Computed values

C$_{7}$H$_{7}$AsO$_{4}$ (P2$_{1}$/c, #14); r2SCAN+rVV10; occupation n_2p per C atom: 2.7; carbon 2p band centre (filled states only, valence band top at zero): -4.34 eV; occupation n_1s per H atom: 0.6; hydrogen 1s band centre (filled states only, valence band top at zero): -5.80 eV; occupation n_4s per As atom: 1.5; arsenic 4s band centre (filled states only, valence band top at zero): -7.93 eV
H1 O3 Te1 (Pna2$_{1}$, #33); r2SCAN+rVV10; occupation n_1s per H atom: 0.3; hydrogen 1s band centre (filled states only, valence band top at zero): -6.69 eV; occupation n_5s per Te atom: 1.1; tellurium 5s band centre (filled states only, valence band top at zero): -8.98 eV; occupation n_5p per Te atom: 1.6; tellurium 5p band centre (filled states only, valence band top at zero): -5.41 eV
In1 Mg2 Sr1 Zn1 (I4mm, #107); DFT-r2SCAN; occupation n_3d per Zn atom: 10; centre of gravity of the occupied Zn 3d states with respect to the Fermi energy: -7.28 eV; occupation n_5s per In atom: 1.7; centre of gravity of the occupied In 5s states with respect to the Fermi energy: -5.43 eV; occupation n_5p per In atom: 3.5; centre of gravity of the occupied In 5p states with respect to the Fermi energy: -1.63 eV
BaPdH2Cl8 (P-1); r2SCAN+rVV10; occupation n_5p per Ba atom: 6.0; barium 5p band centre (filled states only, valence band top at zero): -11.37 eV; occupation n_4d per Pd atom: 8.2; palladium 4d band centre (filled states only, valence band top at zero): -3.66 eV; occupation n_1s per H atom: 0.5; hydrogen 1s band centre (filled states only, valence band top at zero): -5.61 eV
K2 Li2 Np1 O4 (C2/m, #12); r2SCAN+U; occupation n_2p per O atom: 5.0; oxygen 2p band centre (filled states only, valence band top at zero): -3.01 eV
Cu1 F6 Ga1 Ni1 (P$\bar{3}$1c, #163); r2SCAN+U; occupation n_4p per Ga atom: 0.5; gallium 4p band centre (filled states only, valence band top at zero): -8.53 eV; occupation n_2p per F atom: 5.6; fluorine 2p band centre (filled states only, valence band top at zero): -7.20 eV
Cs1 O25 P6 Si2 Ti3 (C2/c, #15); r2SCAN+U; occupation n_5p per Cs atom: 6.0; cesium 5p band centre (filled states only, valence band top at zero): -8.58 eV; occupation n_3d per Ti atom: 1.9; titanium 3d band centre (filled states only, valence band top at zero): -5.81 eV; occupation n_3p per Si atom: 0.9; silicon 3p band centre (filled states only, valence band top at zero): -8.95 eV
Rb2In2Sb2O (C2/m); r2SCAN+rVV10; occupation n_4p per Rb atom: 6.0; rubidium 4p band centre (filled states only, valence band top at zero): -11.50 eV; occupation n_5s per In atom: 1.0; indium 5s band centre (filled states only, valence band top at zero): -5.42 eV; occupation n_5p per In atom: 1.6; indium 5p band centre (filled states only, valence band top at zero): -3.72 eV
Cs2 Na12 Te7 (P$\bar{6}$, #174); r2SCAN+rVV10; occupation n_5p per Cs atom: 6.0; cesium 5p band centre (filled states only, valence band top at zero): -8.30 eV; occupation n_5s per Te atom: 1.8; tellurium 5s band centre (filled states only, valence band top at zero): -9.42 eV; occupation n_5p per Te atom: 5.3; tellurium 5p band centre (filled states only, valence band top at zero): -0.89 eV
In2 Mg6 Zn1 (P4$_{2}$/mnm, #136); DFT-r2SCAN; occupation n_3d per Zn atom: 10; centre of gravity of the occupied Zn 3d states with respect to the Fermi energy: -7.53 eV; occupation n_5s per In atom: 1.7; centre of gravity of the occupied In 5s states with respect to the Fermi energy: -5.85 eV; occupation n_5p per In atom: 3.7; centre of gravity of the occupied In 5p states with respect to the Fermi energy: -2.77 eV
Al5 Co6 Mn1 (Cmmm, #65); DFT-r2SCAN; occupation n_3d per Mn atom: 5.7; centre of gravity of the occupied Mn 3d states with respect to the Fermi energy: -2.43 eV; occupation n_3d per Co atom: 8.0; centre of gravity of the occupied Co 3d states with respect to the Fermi energy: -1.81 eV; occupation n_3p per Al atom: 2.4; centre of gravity of the occupied Al 3p states with respect to the Fermi energy: -4.11 eV
Ag5 Cl8 Mn1 (I$\bar{4}$, #82); r2SCAN+U+rVV10; occupation n_4d per Ag atom: 9.8; centre of gravity of the occupied Ag 4d states with respect to the Fermi energy: -2.36 eV; occupation n_3d per Mn atom: 5.2; centre of gravity of the occupied Mn 3d states with respect to the Fermi energy: -3.79 eV; occupation n_3p per Cl atom: 5.6; centre of gravity of the occupied Cl 3p states with respect to the Fermi energy: -3.16 eV